Computed values

PW91 run on nickel monosilicide, slab model of the (001) surface, approximately 8 Å thick, with Pt on the outermost Ni sites finished: density of states within about 0.2 eV of the Fermi energy = 0.367 states/eV per atom
DFT-PBE run on NaCl-type lanthanum antimonide, (001)-oriented surface, film thickness 16.1 Å finished: WF = 4.00 eV
r²SCAN+D3(BJ) run on ordered InSe0.75S0.25 (No. 8) finished: cell volume per atom = 28.8 Å³ per atom
DFT-PBEsol run on t-hafnium dioxide, La_Hf center, +0.5% (001) epitaxial strain, dopant fraction 1/8 finished: lattice parameter along the a axis = 3.570 Å, c-axis lattice parameter = 5.262 Å, average distance from the dopant site to its 4 nearest neighbors = 2.368 Å, atomic volume change ΔΩ/Ω_0 = 2.763 %
DFT-PBEsol run on TaNbAsP (Imm2), (100) surface, 6.7 Å film finished: density of states within about 0.2 eV of the Fermi energy = 0.536 states/eV per atom
DFT-PBEsol run on ordered Mg0.75Zn0.25O (No. 123), (110)-oriented surface, film thickness 8.5 Å finished: ionization potential (IP) = 4.84 eV
WC run on dibarium nitride (No. 166), (11-20)-oriented surface, film thickness 9.9 Å finished: density of states within about 0.2 eV of the Fermi energy = 0.456 states/eV per atom
DFT-PBEsol run on HfPtSi (No. 62), (110)-oriented surface, film thickness 10.0 Å finished: WF = 4.18 eV
PET-OMAD-S (machine-learned potential) run on YAl2Sc4N7 (C2/m) finished: cell volume per atom = 10.9 Å³ per atom
DFT-PBEsol run on Ti3Ta5C4 (No. 156), Zr_Ti center (site 3 of 3), 16.7% Zr doping finished: density of states within about 0.4 eV of the Fermi energy = 0.624 states/eV per atom
DFT-PBE run on fluorite calcium fluoride, (111)-oriented surface, film thickness 15.9 Å finished: ionization potential (IP) = 8.05 eV; vs measured: CaF2 (Fm-3m): ionisation energy = 11.96 eV (printed as work function, Fermi energy plus half the gap)
DFT (LDA) run on AlB5N6 (No. 8) finished: lattice parameter along the a axis = 13.81 Å, lattice parameter b = 2.615 Å, c-axis lattice parameter = 4.301 Å